First-principles data

formula; symmetry; system; method; result
monoclinic gallium aluminum nitride (GaAl2N3); Cm, no. 8; -; AMSET without the carriers' screening of phonons (r²SCAN's bands fitted to HSE06's, with spin-orbit coupling); "ratio of POP to total scattering rate for holes in the pristine crystal at T = 600 K 83 %; p-type power factor anisotropy at 600 K (AMSET, best-axis peak over worst-axis value at the same doping) 1.8; AMSET best-axis power factor S²σ at optimal hole doping at 600 K 12.9 μW/(cm K²); p-type conductivity at p = 10¹⁹ cm⁻³ and 600 K (AMSET) 8 S/cm; hole mobility at p = 10¹⁹ cm⁻³ and 600 K (AMSET) 5 cm²/(V s)"
rhombohedral InGeSe; R-3m, no. 166; temperature: 600, bands: hse06, carriers: holes, doping: 19; AMSET without the carriers' screening of phonons (r²SCAN's bands fitted to HSE06's, with spin-orbit coupling); "ratio of POP to total scattering rate for holes in the pristine crystal at T = 600 K 82 %; polar optical phonon scattering rate of holes in the pure crystal at 600 K 64.1 per ps; p-type conductivity at p = 10¹⁹ cm⁻³ and 600 K (AMSET) 77 S/cm; AMSET thermopower at 600 K for 10¹⁹ cm⁻³ hole doping 312 μV/K"
Cu2CdGeSe3S; Cm; -; AMSET without the carriers' screening of phonons (r²SCAN's bands fitted to HSE06's, with spin-orbit coupling); "ratio of POP to total scattering rate for holes in the pristine crystal at T = 600 K 95 %; p-type power factor anisotropy at 600 K (AMSET, best-axis peak over worst-axis value at the same doping) 1.2; AMSET best-axis power factor S²σ at optimal hole doping at 600 K 29.4 μW/(cm K²); p-type conductivity at p = 10¹⁹ cm⁻³ and 600 K (AMSET) 48 S/cm; hole mobility at p = 10¹⁹ cm⁻³ and 600 K (AMSET) 30 cm²/(V s)"
tetragonal ordered CuGa0.5Al0.5S2; I-4, no. 82; -; AMSET without the carriers' screening of phonons (r²SCAN's bands fitted to HSE06's, with spin-orbit coupling); "ratio of POP to total scattering rate for holes in the pristine crystal at T = 600 K 97 %; p-type power factor anisotropy at 600 K (AMSET, best-axis peak over worst-axis value at the same doping) 1.1; AMSET best-axis power factor S²σ at optimal hole doping at 600 K 20.4 μW/(cm K²); p-type conductivity at p = 10¹⁹ cm⁻³ and 600 K (AMSET) 15 S/cm; hole mobility at p = 10¹⁹ cm⁻³ and 600 K (AMSET) 9 cm²/(V s)"